{"formula": "4H-SiC channel with a lutetium oxide dielectric", "xc": "r²SCAN with hybrid band edges", "remark": "a learned potential made the glass; this method failed a lab check: barrier for electrons", "electron barrier from the semiconductor into the insulator [eV]": -0.023}
{"formula": "TiAl2 on AlN(000-1)", "xc": "r²SCAN with HSE06 band edges", "remark": "this method failed its lab check", "Schottky barrier Φn [eV]": 1.74, "Schottky barrier Φp [eV]": 3.86}
{"formula": "Ti3Au on c-BN(001)", "xc": "r²SCAN", "energy per unit interface area [J/m2]": 2.71}
{"formula": "GaAs0.9375Sb0.0625/Cd0.3125Mg0.6875S interface on a (110) Ge substrate", "xc": "HSE06+SOC", "hole barrier from the first layer into the second layer [eV]": 2.233, "calculated band gap Eg of the first layer [eV]": 1.147, "calculated band gap Eg of the second layer [eV]": 3.523}
{"formula": "monoclinic copper germanium selenide (010) deposited on cubic strontium titanate (110)", "xc": "r²SCAN+rVV10", "work of separation (WoS) [J/m2]": 1.06, "minimum interfacial distance [Å]": 1.83, "interfacial dipole [eV]": 1.03}
{"formula": "P63/mmc Ru(0001) on Pm-3n Mo3Si(111)", "xc": "r²SCAN+rVV10", "work of separation (WoS) [J/m2]": 4.99, "minimum interfacial distance [Å]": 2.52, "contact potential across the interface [eV]": 1.20}
{"formula": "hexagonal titanium (10-10) deposited on tetragonal cadmium diarsenide (110)", "xc": "r²SCAN+rVV10", "remark": "this method failed a lab check: work of separation", "work of separation (WoS) [J/m2]": 3.07}
{"formula": "tetragonal ditantalum boride (001) deposited on cubic chromium nitride (100)", "xc": "r²SCAN+rVV10", "remark": "this method failed a lab check: work of separation", "work of separation (WoS) [J/m2]": 4.27}
{"formula": "tetragonal silver gallium sulfide (101) on tetragonal copper aluminum diselenide (101)", "xc": "r²SCAN+rVV10 with dielectric-dependent hybrid r²SCAN band edges", "remark": "not checked against measurements", "hole barrier from the film into the substrate [eV]": -0.70, "electron barrier from the substrate into the film [eV]": -0.61}
{"formula": "single-layer palladium disulfide on an iridium oxide (110) electrode", "xc": "r²SCAN+rVV10 with HSE06 band edges", "remark": "the sheet didn't stay whole; this method failed a lab check: a barrier's change between two contacts, against spectra", "Schottky barrier Φn [eV]": 1.153, "Schottky barrier Φp [eV]": 1.084}
{"formula": "hafnium oxide with a crystalline WAlN2 metal gate, interfacial oxygen 4.5 nm⁻²", "xc": "r²SCAN", "remark": "a learned potential made the glass; this method failed its lab check", "effective metal work function [eV]": 4.301}
{"formula": "amorphous Al0.6Ti0.4O1.7 on GaSb", "xc": "r²SCAN with hybrid band edges", "remark": "a learned potential made the glass; this method failed its lab check", "electron barrier from the semiconductor into the insulator [eV]": 1.525, "hole barrier from the semiconductor into the insulator [eV]": 3.812}
{"formula": "amorphous SiO2/largely crystalline HfO2 with an oxide layer of 75% Al and 25% Te", "xc": "r²SCAN", "remark": "a learned potential made the glass", "shift in threshold voltage [V]": -0.056, "increase in stack thickness [Å]": 2.393, "relative energy per cation (crystalline oxide = 0) [eV]": 0.230}
{"formula": "4H-SiC channel with a Ta0.8Ga0.2O2.3 dielectric", "xc": "dielectric-dependent PBE0", "remark": "a learned potential made the glass", "calculated energy gap of the insulator [eV]": 5.778}
{"formula": "I4/mcm W5Si3(110) on Pmmn RuB2(001)", "xc": "r²SCAN+rVV10", "work of separation (WoS) [J/m2]": 4.81, "minimum interfacial distance [Å]": 2.22, "contact potential across the interface [eV]": 1.10}
{"formula": "rutile ruthenium dioxide (100) deposited on trigonal germanium dioxide (10-11)", "xc": "r²SCAN+rVV10", "minimum interfacial distance [Å]": 1.79}
{"formula": "lanthanum scandate/SrZr0.5Ti0.5O3 interface on a (001) LaScO3 substrate", "xc": "a dielectric-dependent hybrid+SOC", "remark": "this method failed a lab check: barrier for electrons", "electron barrier from the first layer into the second layer [eV]": -1.750}
{"formula": "R-3c Al2O3(01-12) on Fm-3m TaC(100)", "xc": "r²SCAN+rVV10", "remark": "this method missed its lab check", "out-of-plane electronic dielectric constant of the film": 3.11}
{"formula": "cubic ruthenium aluminide (110)/hexagonal SrP (10-10)", "xc": "r²SCAN+rVV10 with HSE06 band edges", "remark": "this method failed a lab check: a barrier's change between two metals on one substrate", "Schottky barrier Φn [eV]": 0.44, "Schottky barrier Φp [eV]": 0.69}
{"formula": "4H-SiC channel with a Nb0.8Ge0.2O2.4 dielectric", "xc": "r²SCAN with hybrid band edges", "remark": "a learned potential made the glass; this method failed a lab check: barrier for electrons", "electron barrier from the semiconductor into the insulator [eV]": -0.08}
{"formula": "β-Al0.25Ga1.75O3/β-Al1.25Ga0.75O3 interface on a (010) β-Al1.25Ga0.75O3 substrate", "xc": "a dielectric-dependent hybrid+SOC", "electron barrier from the first layer into the second layer [eV]": 1.119, "calculated band gap Eg of the first layer [eV]": 5.501, "calculated band gap Eg of the second layer [eV]": 6.737}
{"formula": "F-43m GaSb(110) on C2/m As2Te3(201)", "xc": "r²SCAN+rVV10 with HSE06 band edges", "hole barrier from the film into the substrate [eV]": 0.67, "electron barrier from the substrate into the film [eV]": 0.62}
{"formula": "cubic potassium hexachlorostannate (111) deposited on orthorhombic TaVO5 (010)", "xc": "r²SCAN+rVV10", "work of separation (WoS) [J/m2]": 0.35, "minimum interfacial distance [Å]": 2.57, "interfacial dipole [eV]": -1.28}
{"formula": "half-Heusler HoAuSn (100) deposited on wurtz-stannite AgCd2GaS4 (100)", "xc": "r²SCAN+rVV10", "work of separation (WoS) [J/m2]": 1.56, "minimum interfacial distance [Å]": 2.63, "interfacial dipole [eV]": -0.68}